DFT results

compound; space group; system; functional; remark; result
NaCl; Fm-3m; in shear on (001) along [110], other stresses relaxed; r²SCAN; -; "ε⊥ (normal to the slip plane) at shear strain γ = 21% 0.6 %; ε⊥ (normal to the slip plane) at shear strain γ = 24.5% 0.9 %; ε⊥ (normal to the slip plane) at shear strain γ = 28% 1.2 %; ε⊥ (normal to the slip plane) at shear strain γ = 31.5% 1.5 %; ε⊥ (normal to the slip plane) at shear strain γ = 35% 1.9 %"
wurtzite ZnO with Ca on 16.7% of the cation sites; -; stress-free, one quasi-random Zn40Ca8O48 cell, uniform polarization reversal through the layered hexagonal structure; GGA-PBEsol; not checked against measurements; "polarization switching barrier 91.8 meV per formula unit; total energy change on polarization reversal with the dopant configuration frozen 0.7 meV per formula unit; Ps = ΔP/2 along the c axis 77.2 μC/cm²"
reaction Al(dmap)(CH3)* → Al(CH3)* + dmap* on Al/Cu-terminated θ-CuAl2(101); -; dmap: 1-dimethylamino-2-propoxide; harmonic transition-state theory on r2SCAN+rVV10//rev-vdW-DF2; the same calculation in rev-vdW-DF2 missed its lab check on barriers; "log10 of the rate constant of the forward reaction in s⁻¹ at 200 °C -2.0; log10 of the rate constant of the forward reaction in s⁻¹ at 300 °C 0.7; log10 of the rate constant of the forward reaction in s⁻¹ at 400 °C 2.7; log10 of the backward rate constant in site⁻¹ s⁻¹ at 300 °C and unit coverages 5.1"
AlMo3; Pm-3n; substitutional Sb impurity at the Mo site (Sb_Mo); PBEsol on r2SCAN geometries; not checked against measurements; solution energy of Sb relative to bulk Sb and bulk Mo 2.39 eV
HfSiO4; I41/amd; P on Si's site next to Ti on Hf's site, charge 0, spin 1/2, about C2v symmetry, nucleus: O with 1 Si at 1.63 Å, 1 Ti at 2.09 Å and 1 Hf at 2.21 Å, 2.09 Å from the atom with the most spin, mean of 2 alike; HSE; -; "Fermi contact hyperfine coupling a_iso of ¹⁷O 5.49 MHz; ¹⁷O anisotropic HFCC A_aniso (A∥ = A_iso + 2A_aniso) -1.24 MHz; N↑ − N↓ in the atom's Voronoi cell 0.014 electrons; s-orbital spin population in the atom's PAW sphere -0.001 electrons; site-projected net spin of p character (PAW sphere) -0.001 electrons"
Ga2SeTe2 quintuple layer of α-In2Se3 type (Te-Ga-Se-Ga-Te from the top); -; in a form that is polar, but stacked as AbBaC, on its own relaxed lattice; r2SCAN+rVV10; "not checked against measurements; the gap closes away from the polar form, so it's sensitive to the k-mesh; the polar form has no barrier to reversal"; energy relative to the polar phase 20.28 meV per 5-atom cell
monoclinic HfO2; -; Cu–Mg complex (Cu_i–Mg_Hf), charge +2, spin 1/2, about C1 symmetry, nucleus: Hf with 7 O at 2.06 to 2.18 Å, 2.17 Å from the atom with the most spin; DD-PBE0 on HSE06 geometries; "hardly checked against measurements for such a metal; the isotropic part lacks core polarization"; "isotropic hyperfine coupling constant of ¹⁷⁷Hf -16.9 MHz; ¹⁷⁷Hf anisotropic hyperfine parameter b (A∥ = a + 2b) -0.70 MHz"
4-atom Nb nanocluster on the (101) face of α-cristobalite SiO2 carrying 2.4 Me3SiO groups/nm² and 2.4 OH groups/nm²; -; lowest form found, unreacted with the surface; HSE06+D3(BJ)//r2SCAN+rVV10; "the same calculation in r2SCAN+rVV10 missed its lab check; an atom lies within the surface; may include a change of the surface itself; rests on an intact structure that is metastable against reacting with the surface"; cluster binding energy per atom vs. separated adatoms on the surface (positive = bound) 2.41 eV
clean AlN(0001) 2x2, Al adatom model; -; "reaction N2H4(g) → NH2* + NH2* (dissociative adsorption; NH2 goes to the Al adatom and NH2 to the Al rest atom) at an adatom and the nearest rest atom (bare Al and bare Al), 1.00 nm² cell"; r2SCAN+rVV10; not checked against measurements; energy change on going from the separated reactants to the product -5.04 eV
second intermediate of Si-O bond cleavage by F⁻ in water, computed on the SiF3-OSiH3 cluster model of SiO2; -; "4 further explicit waters, etchant at 1 mol/L, associative path; at this point: adduct"; ωB97M-V/SMD//B3LYP-D4; -; "Wiberg bond order between the central Si and the leaving O 0.55; IAO atomic charge at the Si centre 1.97 e; IAO charge q(O) of the leaving atom -1.01 e"
amorphous 1:1:2 indium-gallium-zinc oxide; -; "Ga atom (with a share of the trapped electrons; neighbours O at 1.90, 1.92 and 1.93 Å; nearest metal Ga at 2.54 Å; 1.48 Å from the defect) at an O vacancy (charge 0; the missing O was bonded to 2 Ga and 1 Zn; nearest metals Ga at 1.5 Å, Ga at 1.7 Å, Zn at 2.0 Å, Zn at 3.5 Å and Ga at 3.6 Å)"; HSE06 ΔSCF on r2SCAN geometries; "not checked against measurements; a learned potential made the glass"; XPS chemical shift ΔEb of the Ga 2p level relative to its mean in the defect-free film -0.24 eV
monoclinic ZrO2; P21/c; interstitial N, net spin 1 μB at charge +2 and 0 μB at charge +1; DD-r2SCAN; -; "(+2/+1) double donor level above the valence band 2.53 eV; (+2/+1) double donor level below the conduction band 3.48 eV"
amorphous 2:1:3 indium-gallium-zinc oxide; -; "O atom (bonded to 2 In and 1 Ga; 2.42 Å from the defect) at an O vacancy with two H 3.6 and 3.9 Å away (charge +2; as one H on metal and a hydroxyl; the missing O was bonded to 1 In and 3 Zn; the metals nearest to the vacant site are Zn at 1.7 Å, Zn at 2.2 Å, Zn at 2.2 Å, In at 2.5 Å and Zn at 3.0 Å)"; LAK on r2SCAN geometries; "such values missed their lab check; a learned potential made the glass"; ¹⁷O NMR quadrupolar coupling parameter C_Q 4.60 MHz
Rh; Fm-3m; tantalum atoms randomly occupying rhodium lattice sites, 12.0 per 100 lattice sites, atoms at rest, averaged over directions; r2SCAN + Kubo-Greenwood on PBEsol geometries; -; "residual electrical resistivity 35.3 μΩ·cm; residual resistivity per unit defect concentration 2.9 μΩ cm per % of sites"
the reaction N2* → 2 N* on Al-terminated D023-ZrAl3(110); -; -; rev-vdW-DF2; -; "nitrogen–nitrogen distance in the transition structure (bond being broken) 1.87 angstrom; TS imaginary mode frequency with a frozen slab (absolute value) 403 cm-1; total net Bader charge of the adsorbed species in the TS geometry -3.24 e; E_ZPE(TS) − E_ZPE(IS) -0.04 eV"
NH2/NH-terminated β-Si3N4(0001) with 6.0 NH2 nm⁻² and 6.0 NH nm⁻²; -; "N atom (in Cl3H3N2W; bonded to 2 H and N; accepting an H bond from N, donating an H bond to Cl) of the adsorbed product of the step N-WCl4* + N2H4 → N-WCl3(NHNH2)* + HCl (earlier: WCl5 binds at N-H and loses Cl as HCl), coverage 0.67 per nm²"; HSE06 ΔSCF on r2SCAN+rVV10 geometries; "not checked against measurements; the product may have lower forms"; N 1s BE shift (reference: N attached to N and 2 H in N2H4 vapor) -2.66 eV